Computed values

Compound & Space group & Theory & Mean Bader charge (Mg) [e] & Mean Bader charge (Rh) [e] & Mean Bader charge (Ga) [e] \\
\hline
MgRh$_{3}$Ga$_{2}$ & P4/mmm & r2SCAN & 1.59 & -0.96 & 0.65 \\